Computed values

When a 2D sheet of SSe<sub>3</sub>SnZr (space group Pmn2<sub>1</sub>, No. 31) (2-layer) is calculated with r2SCAN+D3(BJ) (remark: doubtful), the E<sub>vac</sub> − E<sub>VBM</sub> is 6.15 eV. When the neutral Cu vacancy (10-fold site) in Co-Cu-Al compound Co<sub>3</sub>Cu<sub>3</sub>Al<sub>8</sub> (space group P-1, No. 2) (28-atom host supercell) is calculated with SOGGA11, the near-Fermi-level density of states (DOS, window half-width ≈ 0.4 eV) is 0.399 states/eV per atom. When the (11-20) face of tantalum aluminum nitride TaAlN<sub>2</sub> (space group P3m1, No. 156) (film thickness 6.2 Å) is calculated with GGA-PBEsol, the theoretical lowest direct bandgap is 0.455 eV. When a 2D sheet of Ga<sub>2</sub>SSe (space group Imm2, No. 44) (2-layer) is calculated with r2SCAN+D3(BJ), the direction-averaged hole mass m<sub>h</sub> (harmonic mean) is 3.537 m_e.